Simulation summary

We ran transition-state theory on rev-vdW-DF2//r2SCAN+rVV10 (no better than guessing on published processes) on the initial uptake of HfCl4 after the inhibitor (dimethylamino)trimethylsilane (100 Pa; a full layer wherever it stays) on pair of bare Ru(0001) and, as its reference, amorphous HfO$_{2}$ with 6.7 OH/nm² (under 10 Pa of precursor) (remark: this method missed its lab check on sticking probabilities; first steps on ideal surfaces, not a film's selectivity; one patch of a glass that a learned potential made; the limits are for a further step that takes 1 s or no time; this approach missed its lab check on selectivity; uptake on HfO2 may be too high; uptake on Ru(0001) is rough) and found that its lower limit of log10 of the uptake rate on Ru(0001) over that on HfO2 (150 °C) is -8.9, its lower limit of log10 of the uptake rate on Ru(0001) over that on HfO2 (250 °C) is -6.8, its upper limit of log10 of the uptake rate on Ru(0001) over that on HfO2 (150 °C) is -3.3 and its upper limit of log10 of the uptake rate on Ru(0001) over that on HfO2 (250 °C) is -2.2.